According to r2SCAN meta-GGA, an In atom (bonded to 6 O; 3.66 Å from the defect) at an O vacancy holding two H (charge +2; as one H on metal and a hydroxyl; the missing O was bonded to 1 In, 2 Ga and 1 Zn; nearest metals Ga at 1.8 Å, Ga at 2.3 Å, In at 2.4 Å, Zn at 2.8 Å and Ga at 3.4 Å) in non-crystalline In–Ga–Zn oxide with [In]:[Ga]:[Zn] = 2:3:1 (remark: such values missed their lab check, which had only other elements; a learned potential made the glass) has a nuclear quadrupole interaction constant C_Q(¹¹⁵In) of -292 MHz and an electric field gradient asymmetry parameter of 0.25.
According to LAK on r2SCAN geometries, an In atom (bonded to 6 O; 3.63 Å from the defect) at interstitial H (charge -1; as H on metal; nearest metals Ga at 1.7 Å, In at 2.3 Å, Ga at 2.9 Å, Ga at 3.2 Å and In at 3.3 Å) in amorphous In-Ga-O with In:Ga = 3:1 (remark: such values missed their lab check, which had only other elements; a learned potential made the glass; usually not the lowest form at this charge) has a nuclear quadrupole interaction constant C_Q(¹¹⁵In) of 128 MHz.
According to HSE06 on r2SCAN geometries, an In atom (neighbours O at 2.09, 2.23, 2.24, 2.34 and 2.58 Å; H at 1.83 Å; nearest metal In at 3.19 Å; 1.83 Å from the defect) at an O vacancy with one H 3.3 Å away (charge -1; as H on metal; the missing O was bonded to 3 In; the metals nearest to the vacant site are In at 1.4 Å, In at 1.9 Å, In at 2.3 Å, In at 3.1 Å and In at 3.8 Å) in amorphous In2O3 (remark: such values missed their lab check, which had only other elements; a learned potential made the glass; metals trap two of the electrons, and in HSE06 such forms are almost never as stable as charge +1; the sign means little, as η is near 1) has a nuclear quadrupole interaction constant C_Q(¹¹⁵In) of 335 MHz and an electric field gradient asymmetry parameter of 0.86.
According to LAK on r2SCAN geometries, an In atom (bonded to 6 O; 3.58 Å from the defect) at interstitial H (charge +1; as a hydroxyl; nearest metals Ga at 2.3 Å, Ga at 2.6 Å, In at 2.8 Å, Zn at 2.9 Å and In at 3.0 Å) in a-InGaZnO4 cooled at a rate of 3 × 10¹² K/s (remark: such values missed their lab check, which had only other elements; a learned potential made the glass; includes a lasting rearrangement of the glass) has a nuclear quadrupole interaction constant C_Q(¹¹⁵In) of 128 MHz.
According to HSE06 on r2SCAN geometries, an In atom (bonded to 5 O; 3.67 Å from the defect) at interstitial H (charge +1; as a hydroxyl; nearest metals Zn at 2.2 Å, In at 2.5 Å, In at 2.7 Å, Zn at 2.8 Å and Zn at 2.9 Å) in amorphous In-Zn-O with In:Zn = 1:2 (remark: such values missed their lab check, which had only other elements; a learned potential made the glass) has a nuclear quadrupole interaction constant C_Q(¹¹⁵In) of -179 MHz.
At the HSE06 on r2SCAN geometries level, an In atom (neighbours O at 2.11, 2.12, 2.21 and 2.22 Å; H at 1.79 Å; nearest metal In at 3.24 Å; 1.79 Å from the defect) at an O vacancy holding two H (charge +2; as one H on metal and a hydroxyl; the missing O was bonded to 4 In; nearest metals In at 1.9 Å, In at 2.4 Å, In at 2.5 Å, In at 2.9 Å and Zn at 3.5 Å) in amorphous In-Zn-O with In:Zn = 2:1 (remark: such values missed their lab check, which had only other elements; a learned potential made the glass) shows a nuclear quadrupole interaction constant C_Q(¹¹⁵In) of 223 MHz and an electric field gradient asymmetry parameter of 0.83.
According to LAK on r2SCAN geometries, an In atom (bonded to 6 O at 2.12 to 2.35 Å) in amorphous In-Ga oxide (In:Ga = 1:2) (defect-free, quenched sample 4) (remark: such values missed their lab check, which had only other elements; a learned potential made the glass) has a nuclear quadrupole interaction constant C_Q(¹¹⁵In) of -197 MHz.
At the r2SCAN meta-GGA level, an In atom (with a share of the trapped electrons; neighbours O at 2.09, 2.14 and 2.15 Å; nearest metal In at 2.89 Å; 2.1 Å from the defect) at an O vacancy holding one H (charge -1; as H on metal; the missing O was bonded to 4 In; nearest metals In at 2.1 Å, In at 2.1 Å, In at 2.5 Å, In at 2.6 Å and In at 2.8 Å) in non-crystalline In–Ga–Zn oxide with [In]:[Ga]:[Zn] = 3:1:1 (remark: such values missed their lab check, which had only other elements; a learned potential made the glass; it may ionize in a larger cell; metals trap two of the electrons, and in HSE06 such forms are almost never as stable as charge +1; the sign means little, as η is near 1) shows a nuclear quadrupole interaction constant C_Q(¹¹⁵In) of 305 MHz and an electric field gradient asymmetry parameter of 1.